DFT results

formula, symmetry, system, functional, remark, result, experimental value
Ga6AlN2As5, Cm, -, r2SCAN, -, As-site bond length averaged over the 4 nearest neighbours 2.413 Å, -
IrRhSrGe2, "I-4m2, no. 119", +1.5% biaxial strain in the (110) plane, PBEsol, -, theoretical bandgap 0.0 eV, -
CdPb4S5, "I4/mmm, no. 139", -, MACE-MPA-0 (machine-learned potential), -, ΔEf -0.5 eV per atom, -
rosiaite-type nickel antimonate, -, -, PET-OMat-S (machine-learned potential), -, isotropic shear modulus μ (Hill approximation) 61.25 GPa; Young's modulus (Voigt–Reuss–Hill average) 157.9 GPa; second-order elastic constant C11 275.3 GPa; second-order elastic constant C12 131.8 GPa; second-order elastic constant C13 59.61 GPa; second-order elastic constant C33 151.6 GPa, -
beta-molybdenum disilicide, "P6222, no. 180", -1% uniaxial strain along [11-20], Hartree-Fock, -, strong optical absorption onset E_onset at 10 μm⁻¹ 6.428 eV; 589 nm reflectivity 28.86 %; RI at 589 nm 3.321; k (589 nm) 0.000; RI at 193 nm 4.844; k (193 nm) 0.147, "unstrained MoSi2 (C11b, I4/mmm): refractive index = 2.991 (single crystal, at 400 nm, along c, ellipsometry)"
RuFeCa3S8, "R3m, no. 160", -, r2SCAN, -, density ρ 3.092 g/cm3; average nearest-neighbour interatomic distance 2.297 Å; lattice parameter a 6.339 Å; cell length c 24.71 Å; mean first-shell distance at the S site 2.151 Å, -
Ge2H4O2SSe, Pc, at 4 GPa, r2SCAN+D3(BJ), -, theoretical min. direct gap 3.139 eV, -
AlIn2La6Ge, "F222, no. 22", -, SevenNet-0 (machine-learned potential), without LO-TO splitting, highest Γ-point phonon frequency 203 cm-1, -
Pd6CoFe, "P4/mmm, no. 123", -, MS-B86bl, -, N(E) within ~0.2 eV of EF 0.776 states/eV per atom; spin polarization P close to the Fermi level -33.20 %; largest atomic spin magnetic moment 3.397 μ_B, -
LiLuPtGe, F-43m, -, r2SCAN, -, CBM effective mass 0.25 m_e, -
Ag6SrF8, "R-3, no. 148", -, r2SCAN, -, cell volume per atom 16 Å3/atom, -
CuBaTeO6, "P-31c, no. 163", -, PBEsol+DMFT, -, maximum long-time d-shell magnetic moment in the paramagnetic phase 0.241 μ_B; max. d-shell μ_inst 0.976 μ_B; quasi-particle mass in units of the bare band mass 1.250, -
Ti3MoAl2, Cmmm, on the lattice of Ti3MoGa2, PBEsol, -, Debye temperature ΘD from the average sound velocity 455.2 K, -
calcium hydride, "P4/nmm, no. 129", -, HSE06, -, K0 45 GPa, -
Pd2Cr, "P21/m, no. 11", -2.4% biaxial strain in the (001) plane, PBEsol, -, N(E) within ~0.4 eV of EF 1.129 states/eV per atom; largest atomic spin magnetic moment 2.710 μ_B; energy difference ΔE with respect to the unstrained lattice 12.90 meV per atom; avg. in-plane stress (+ = tension) -6.346 GPa, -
Al3Cu2Pt3Ag, "Pmm2, no. 25", -, MACE-MPA-0 (machine-learned potential), without LO-TO splitting, highest Γ-point phonon frequency 381 cm-1, -
SnCs2Cl4I2, "I4/mmm, no. 139", -, PBEsol, -, ΔEf -1.4 eV per atom, -
Hf2SrBaO6, "I-42m, no. 121", -, r2SCAN, doubtful, hole eff. mass (directional harmonic avg.) 1.948 m_e, -
CoMnTi6, "Cmmm, no. 65", -, PBEsol, -, cell volume per atom 14 Å3/atom, -
MoTi4GeSi2, "Imm2, no. 44", "+2.4% biaxial strain in the (001) plane, other dimensions held", r2SCAN, -, average nearest-neighbour interatomic distance 2.679 Å; shortest bond length from Si to its first coordination sphere 2.674 Å; longest Si bond length in the first coordination shell 2.950 Å, -
C4H12Br4FeP, "F-43m, no. 216", -, r2SCAN+D3(BJ), without LO-TO splitting, highest Γ-point phonon frequency 3135 cm-1, -
Au5Fe2Si, "Pbam, no. 55", -, r2SCAN, not the ground state, total magnetic moment per atom 0.8 μB/atom, -
PbCdZn2Se4, P3m1, -, PBEsol, -, CBM effective mass 0.65 m_e, -
BaYCo2O5, P4/mmm, spins ferromagnetic, PBEsol, -, N(E) within ~0.2 eV of EF 0.722 states/eV per atom; spin polarization P close to the Fermi level -62.46 %; largest atomic spin magnetic moment 0.682 μ_B, -
Pd2ZrMg, "P63/mmc, no. 194", -, r2SCAN, -, cell volume per atom 18 Å3/atom, -
TiPt5P, P4/mmm, +2% biaxial strain in the (001) plane, MS2, -, theoretical bandgap 0.0 eV, -
Mn3Co4Ga, P4/mmm, -, PBEsol, -, cell volume per atom 11 Å3/atom, -
V5W3Pd4, I4mm, I4mm order with 50% unlike pairs, r2SCAN, -, cell volume per atom 14 Å3/atom, -
UNa2Br6, "Fm-3m, no. 225", -, r2SCAN, "doubtful: the cells may be in different spin or electronic states, so their differences needn't come from the stated change", N(E) within ~0.2 eV of EF 0.941 states/eV per atom; largest atomic spin magnetic moment 1.984 μ_B, -
Cu3Nb, "Fm-3m, no. 225", -, SCAN, -, N(E) within ~0.2 eV of EF 0.357 states/eV per atom; average vF 4.316 10⁵ m/s, -
ZrHfS2Se2, "Pm, no. 6", -, PET-OMAD-S (machine-learned potential), doubtful: it includes the strain energy of another functional's geometry, configurational energy (Cm ordering taken as zero) 0.011 meV per atom, -
LiKRbSb, "P-6m2, no. 187", -, TASK, -, hole eff. mass (directional harmonic avg.) 0.922 m_e, -